First-principles data

* neutral H atom interacting with a neutral Nb atom in vacuum, lowest electronic state found, positive if the Nb end is positive: scalar-relativistic r2SCAN net electric dipole at a pair distance of 0.05 Å 0.23 D, net electric dipole at a pair distance of 0.07 Å 0.14 D, net electric dipole at a pair distance of 0.1 Å 0.02 D, net electric dipole at a pair distance of 0.125 Å -0.02 D, net electric dipole at a pair distance of 0.15 Å -0.03 D, net electric dipole at a pair distance of 0.2 Å 0.01 D
* an isolated pair of neutral Rh and Pd atoms, lowest electronic state found, spin-unrestricted: scalar-relativistic CCSD(T) (remark: unlike r2SCAN's) net number of unpaired electrons at 0.7 Å 3, net number of unpaired electrons at 0.8 Å 3, net number of unpaired electrons at 1.6 Å 1
* TiN(111), with a full layer of O in the places of the next N, and H on one O in three, F atom (in HF, which has no bond to the surface; bonded to H; donating an H bond to O) of reacted ClF3 (split into Cl (on Ti), 2 × F (on Ti) and HF (with H from the slab, with no bond to the surface)), coverage 1.08 per nm²: r2SCAN+rVV10 (remark: an idealized termination; other products may be lower) F–H bond length 0.93 Å, H-bond distance between its own H and the accepting O atom 1.81 Å, height above the topmost non-hydrogen atom of the adsorbate-free surface 2.3 Å
* porous organosilicate glass (SiCOH) with a CH3:Si ratio of 2:3 (Si$_{27}$C$_{18}$O$_{45}$H$_{54}$ model), one Cl2 molecule, at one cell's bottleneck, centred 2.44 Å from the nearest atom of the undisturbed glass, closest contact Cl to H 2.81 Å: r2SCAN+rVV10 (remark: the glass is a bond-switching model; for the intact gas, which may also react with the glass) distance covered in the barrier-crossing hop 2.2 Å, maximum net host-atom displacement Δr$_{max}$ for the jump 0.5 Å, diffusion barrier of that individual hop from its less stable site, with coarser settings 0.09 eV, single-hop migration barrier from the deeper site (coarser settings) 0.23 eV
* theta-Al$_2$O$_3$, Al vacancy, charge +2, spin 3/2, on the Al site with 4 O at a mean 1.77 Å, about C1 symmetry, nucleus: O with 1 O at 1.32 Å and 1 Al at 2.16 Å, 6.36 Å from the atom with the most spin: PBEsol on HSE06 geometries (remark: a lower, rearranged state exists; the state is in doubt; the ground state is unsure) ¹⁷O Fermi contact term -8.69 MHz, uniaxial hyperfine constant b of the oxygen-17 nucleus (A∥ = a + 2b) -28.9 MHz, ¹⁷O C$_Q$ 14.9 MHz, ∫(ρ↑ − ρ↓) dV over the atom's Voronoi cell 0.539 electrons
* gas-phase reaction TiCp(OH)3 → TiCp(OH)2 + OH: r2SCAN-D4//PBE0-D3(BJ) (remark: not checked against measurements) bond dissociation enthalpy at 298 K 406.3 kJ mol⁻¹
* amorphous HfO$_2$ surface bearing 6.7 OH groups per nm², reaction [C4H4N]* + HfCl4 → Cl* + [C4H4N]HfCl3 at a full inhibitor layer of pyrrole (bound by pyrrole + OH* → C4H4N* + H2O; 3.3 per nm²), 1.19 nm² cell, gas at 10 Pa: transition-state theory on HSE06-D3(BJ)//r2SCAN+rVV10 (remark: not checked against measurements; from a constrained structure, not a true saddle; in the adsorbed product the ligand only bridges to the surface; one patch of a glass that a learned potential made; other bonds change too; the products lie above the transition state; with estimated vibrations) log10 of net reaction events per site per second at 150 °C, disregarding competing reactions 4.1, log10 of net reaction events per site per second at 250 °C, disregarding competing reactions 3.9, log10 of net reaction events per site per second at 350 °C, disregarding competing reactions 3.4
* an O vacancy in amorphous In2O3, 180-atom sample no. 7, Fermi level at the conduction band minimum, against ½O2: HISS (remark: a learned potential made the glass; not checked against measurements; the highest saddle's energy is only estimated; corrected for the glass's own relaxation) ΔE$_f$(min) + ΔE$_m$(long-range) for charge state +2 3.69 eV
* [Sc(H$_2$PO$_4$)(H$_2$O)$_5$]2+ cation in aqueous media, octahedral, singlet, ligand bound by 1 phosphoryl O, protonated at phosphoryl O ×2; ligand, in any protonation state: phosphate: ωB97M-V/SMD//B3LYP-D4 with no outer waters HOMO level -11.307 eV, orbital energy of the possibly diffuse LUMO 0.321 eV, solvation energy from a continuum solvent model -964.6 kJ mol⁻¹, dipole moment in the center-of-mass frame 21.85 D
* clean Ge(100)-p(2×2) surface with asymmetric dimers, surface Ge atom (bonded to 3 Ge, and to Hf of the adsorbate; 0.2 Å below the adsorbate-free surface's top heavy atom; one of 2 alike) beside the adsorbed product of the step Hf(NEtMe)4 → Hf(NEtMe)3* + NEtMe*, coverage 0.78 per nm²: r2SCAN ΔSCF on r2SCAN+rVV10 geometries (remark: its lab check passed, but had no case like this; a 3p hole stands in for the 3d one; the product may have lower forms) Ge 3d5/2 core-electron binding energy (CEBE) from the adsorbate-free substrate's vacuum level on a scale anchored to one measured line 33.38 eV, Ge 3d5/2 chemical shift referenced to the substrate's own Ge 3d5/2 line -0.42 eV, Ge 3d5/2 XPS shift due to initial-state effects, measured from the substrate's own peak -0.38 eV, final-state contribution to the Ge 3d5/2 core-level shift relative to the substrate peak -0.04 eV
* amorphous In-Ga-Zn oxide (In:Ga:Zn = 1:1:2), O atom (bonded to 1 In, 1 Ga and 1 Zn; 3.86 Å from the defect) at interstitial H (charge +1; as a hydroxyl; nearest metals Ga at 2.4 Å, Zn at 2.5 Å, Ga at 3.2 Å, In at 3.3 Å and In at 3.6 Å): HSE06 on r2SCAN geometries (remark: such values missed their lab check; a learned potential made the glass) C_Q(¹⁷O) 5.38 MHz
* ZrCp(NMe2)3 adsorbed on α-quartz SiO2(0001) with 9.7 geminal silanols per nm², coverage 0.70 per nm², intact: r2SCAN+rVV10 min. d(H···N), H-bond with surface O-H as the donor 1.75 Å, largest Zr-N bond length change upon adsorption 0.045 Å, largest Zr-C bond length change upon adsorption -0.016 Å, largest C-N bond length change upon adsorption 0.012 Å
* monolayer of MoS2, then modified (added O: 0.7 per nm²), recoil ejection of O from the surface, kick along the outward normal to the O atom, which has 1 O-S bond to the surface and is outermost, 1.40 nm² cell at 0 K, one trajectory after a recoil of 4.231 eV: r2SCAN molecular dynamics out-of-plane kinetic energy of the oxygen atom at 8.63 fs 1.73 eV, out-of-plane kinetic energy of the oxygen atom at 27.52 fs 0.46 eV, out-of-plane kinetic energy of the oxygen atom at 48.52 fs 0.39 eV, out-of-plane kinetic energy of the oxygen atom at 72.52 fs 0.33 eV
* neutral Sc atom interacting with a neutral Nb atom in vacuum, lowest electronic state found, classical scattering by the repulsive part of the potential, by centre-of-mass energy: scalar-relativistic MP2 (remark: not checked against measurements; far from CCSD(T), as second order isn't enough) σ$_m$ at 100 eV 3.88 Å², σ$_m$ at 300 eV 2.43 Å², σ$_m$ at 1000 eV 1.31 Å²
* BHOC(CH3)(CHC(CH3)(O)) adsorbed on Mo(110): RPBE//rev-vdW-DF2 (remark: the same calculation in rev-vdW-DF2 missed its lab check) E$_f$ (vs. BH$_3$(g), H$_2$O(g), CH$_4$(g), H$_2$(g)) 3.59 eV
* bare W(110) surface, tetrakis(dimethylamido)hafnium adsorbed on a full inhibitor layer of benzotriazole (bound by benzotriazole → C6H5N3*; 2.0 per nm²), less one molecule per cell,, 1.48 nm² cell, gas at 10 Pa: transition-state theory on rev-vdW-DF2//r2SCAN+rVV10 (remark: not checked against measurements; with estimated vibrations) lg θ$_{eq}$ for molecular adsorption at 250 °C, with no reactions considered -1.3